Computed values

formula & functional & E_rel (start = 0) [eV] \\
\hline
Si: silicon with 4 C added, structure becced & PBEsol & 1.05 \\